Calculated properties

* NbV2Co4B7 (space group Cmcm): GGA-PBE cell volume per atom 8.8 Å^3/atom
* InGa2Al2As5 (space group I-4m2, tetragonal), +3% (001) biaxial strain: PBE+D3(BJ) cell volume per atom 24.6 Å^3/atom
* SnPbSi (space group P3m1), on the lattice of SnGeSi: GGA-PBEsol average DOS within approximately ±0.4 eV of the Fermi level 0.359 states/eV per atom
* Ta5VC4 (space group P-3m1, trigonal): LAK (remark: doubtful: it includes the strain energy of another functional's geometry) ΔH_f -0.32 eV atom⁻¹
* RuPtNi4Si6 (space group I-42m): GGA-PBEsol cell volume per atom 13.4 Å^3/atom
* ZnSnO3 (space group R32, rhombohedral): PBE+D3(BJ) cell volume per atom 11.8 Å^3/atom
* Y2HfZrO7 (space group Cm, monoclinic): PW91 (remark: doubtful: it includes the strain energy of another functional's geometry) ΔH_f -3.59 eV atom⁻¹
* ordered Sn0.0625Ge0.1875Si0.75 (space group R3m, rhombohedral), +1.5% (0001) biaxial strain: PET-MAD-S 1.6 (machine-learned potential) cell volume per atom 21.9 Å^3/atom
* CoCdSi2As2 (space group R3m, rhombohedral): GGA-PBEsol cell volume per atom 17.4 Å^3/atom
* YScBN3 (space group Pm, monoclinic): r2SCAN meta-GGA ΔH_f -1.21 eV atom⁻¹
* InNbO4 (space group Cmmm): GGA-PBE electron effective mass m* 0.63 mₑ
* ErMn3CoC (space group P6/mmm, hexagonal): GGA-PBE cell volume per atom 12.8 Å^3/atom